Calculated properties

r²SCAN ΔSCF on r²SCAN+rVV10 geometries gives an N atom (bonded to 2 C and Si) of intact adsorbed SiH3(NEt2) on Ir(111), with a quarter layer of O in fcc hollows (2×2) (coverage 0.98 per nm²) (remark: its lab check passed, but had no case like this; at best metastable, as a reacted form is lower) a BE(N 1s) relative to the Fermi edge with single-line experimental calibration of 398.17 eV. r²SCAN gives C on O's site next to Y on Hf's site in HfO2 (space group Pca21) (charge +1, at a 3-fold site of O, C1 symmetry, atom: the defect's C, with 2 O and 2 Hf as neighbours) an Einstein wavenumber ν̃_E in the stiffest direction with the remaining atoms held fixed of 883 cm^-1, an Einstein-oscillator wavenumber ν̃_E for one atom vibrating along its second-stiffest axis in an otherwise rigid lattice of 573 cm^-1 and a single-atom vibrational frequency in the softest direction with all other atoms frozen of 514 cm^-1. r²SCAN+rVV10 gives a Pt-on-As substitution (Pt_As) in alpha-As2Te3 (on the 4i site with 6 Te neighbours at a mean 2.87 Å) (remark: this charge state isn't settled) a nearest-neighbor Pt-Te distance (charge state -1) of 2.68 Å and a displacement of Pt from the lattice site in charge state -1 of 0.19 Å. rev-vdW-DF2 gives the reaction Ru(dmbd)* → Ru(CH3C(CH)C(CH2)CH3)* + H* on Al/Ru-terminated RuAl(110) (dmbd: 2,3-dimethylbutadiene) (remark: the barrier may be too low, as DFT didn't follow the whole path) a C–H distance in the transition state, breaking bond of 1.67 Å, an imaginary frequency of the transition state (magnitude, rigid slab) of 692 cm^-1, a total net Bader charge of the adsorbed species in the TS geometry of -0.79 e and a ZPE(TS) − ZPE(reactant state) of -0.19 eV. r²SCAN+rVV10 predicts that one triplet O2 molecule in amorphous Ta2O5 network (at one cell's lowest site, centred 2.45 Å from the nearest atom of the undisturbed glass, closest contact O to O 2.60 Å, at rest) (remark: a learned potential made the glass; the search can miss sites where the gas takes an electron or reacts) has an overall charge on the molecule by Bader partitioning of -0.06 e, a ratio of the molecule's spin magnetic moment to its gas-phase value of 0.97, a molecular bond length of 1.224 Å, a maximum host-atom displacement of 0.23 Å and a glass-network distortion energy ΔE_dist of 0.09 eV. LDA on r²SCAN+rVV10 geometries predicts that a slab of Pca2_1 Hf0.5Zr0.5O2(111) in contact on both sides with the (111) surface of short-circuited iridium electrodes (6 cation planes thick, ordered alloy, fcc Ir strained to fit the film, abrupt single-domain model, polarization counted from cubic fluorite, with 1/2 H added for each outermost cation at its top interface, at the top electrode) (remark: the same calculation in r2SCAN+rVV10 missed its lab check; includes any change in the interface's bonding) has a switching-induced shift of the electron injection barrier (P away from minus toward the electrode) of 0.15 eV. PBE0-D3(BJ)/SMD//B3LYP-D4 gives H2O2-mediated cleavage of the Hf–N bond in aqueous solution (O–O bond preserved, oxidised hafnium nitride surface modelled as a HfF3-NHHf(OH)3 cluster) (3 further explicit waters, etchant at 1 mol/L, a path on which the metal first binds the new group) (remark: this method missed its lab check; the metal has fewer neighbors than in many solids, so may react far more easily than its film; the metal may hold too few waters; ωB97M-V's barriers on metals are below measured ones; forms with a further bridge, which can be much lower, were left out) a largest free energy barrier at 25 °C measured from the reactants or any preceding minimum of 62.9 kJ mol⁻¹ and a log10 of the per-bond transition state theory rate in s⁻¹ at 25 °C in 1 M etchant of 1.8. PBEsol ΔSCF on r²SCAN geometries gives the complex formed by a C-on-O substitution and a Nb-on-Zr substitution (C_O–Nb_Zr) in monoclinic O2Zr (charge +3, on the O site with 3 Zr at 2.05 to 2.16 Å, atom: Nb with 6 O at 1.96 to 2.29 Å and 1 C at 2.03 Å, part of the defect) (remark: such values missed their lab check, which had only other elements) a Nb 3d core-level binding energy shift relative to substitutional Nb on the Zr site in charge state +1 of -0.48 eV. HSE06 ΔSCF on r²SCAN+rVV10 geometries gives a C atom (bonded to H and 2 C, and to Ge of the surface) of intact adsorbed RuCp2 on clean, dimerized Si0.5Ge0.5(100) with p(2x2) dimer buckling (coverage 0.82 per nm²) (remark: not checked against measurements; one random arrangement of the alloy; partly dissociated, with a bond stretched by over 18%) a core-level C 1s binding-energy shift (relative to C bonded to H, 2 C and Ru in gaseous RuCp2) of -0.89 eV. RPBE at r²SCAN's lattice predicts that interstitial O in zinc-blende GaAs (space group F-43m) (charge -2, Td symmetry) has a mean bond length d_O–Ga from the defect O to its 4 nearest Ga atoms (64-atom host supercell, 1×1×1 k-mesh) of 2.094 Å. transition-state theory on rev-vdW-DF2//r²SCAN+rVV10 predicts that the etch step (*O)3Si(OH) + H2O(g) → (*O)2Si(OH)2 + *OH (H2O breaking the Si-O back bond, with a neighbouring group of the surface as the proton's relay) on low quartz SiO2(10-10) with 7.6 vicinal silanols per square nanometre (1.31 nm² cell) (remark: r2SCAN+rVV10 missed its lab check on barriers) has a log10 of the rate of passage through the TS in s⁻¹ per free site from the gas-phase reactant at 1 Torr and 25 °C of -28.5, a log10 of the rate of passage through the TS in s⁻¹ per free site from the gas-phase reactant at 1 Torr and 250 °C of -15.8, a log10 of the rate of passage through the TS in s⁻¹ per free site from the gas-phase reactant at 1 Torr and 600 °C of -9.0, a log10 k (k in s⁻¹, reaction from the adsorbed state, 25 °C) of -27.0, a log10 k (k in s⁻¹, reaction from the adsorbed state, 250 °C) of -10.5 and a log10 k (k in s⁻¹, reaction from the adsorbed state, 600 °C) of -1.8. CCSD(T)//ωB97X-D3(BJ) predicts that the abstraction reaction Ga(CH3)3 + NH2 → Ga(CH2)(CH3)2 + NH3 in the gas phase (remark: the same calculation in ωB97M-V missed its lab check on activation energies; its basis overbinds saddles with such heavy atoms, so the barrier is probably too low) has an activation enthalpy at 298 K relative to the separated reactants on the doublet surface of 12.7 kJ mol⁻¹.